Formula  System  Method  Remark  Activation energy difference relative to bulk diffusion, along the easiest direction [eV]  ΔQ + E_seg for the direction of lowest activation energy, with ΔQ = Qgb − Q_bulk [eV]
Zn diffusion along the Cu(111)/Ti(0001) coincidence interface  4:3 lattice match, 30° rotation, strains of -0.6% and -0.6% in Ti  RPBE  the same calculation in r2SCAN missed its lab check; an idealized interface; may depend on the cell's width  -0.36  -0.39
intergranular diffusion of Ru along the Σ5 (001) twist grain boundary of fcc Rh  -  r2SCAN  this method missed its lab check; may depend on the cell's width; not relaxed in its magnetic state  -1.80  -1.88
Al diffusion along the Σ13 (431)[-111] symmetric tilt grain boundary in fcc Cu  -  r2SCAN  this method missed its lab check; may depend on the cell's width  -0.47  -0.65